DFT results

r2SCAN predicts that MoFe2GaN [P4/mmm] has an EFG tensor eigenvalue Vzz for Mo of -12.5 ×10²¹ V/m², an asymmetry parameter of the electric field gradient at Mo of 0.00, a magnitude of CQ(Mo) of 6.66 MHz, a frequency of the uppermost Mo NQR line of 2.00 MHz, an EFG tensor eigenvalue Vzz for Fe of -5.38 ×10²¹ V/m² and an asymmetry parameter of the electric field gradient at Fe of 0.15.
r2SCAN+rVV10 predicts that NaH2AsO4·H2O [P21/m] has an EFG tensor eigenvalue Vzz for Na of 0.69 ×10²¹ V/m², an asymmetry parameter of the electric field gradient at Na of 0.86, a magnitude of CQ(Na) of 1.73 MHz, a frequency of the uppermost Na NQR line of 0.968 MHz, an EFG tensor eigenvalue Vzz for As of -9.55 ×10²¹ V/m² and an asymmetry parameter of the electric field gradient at As of 0.40.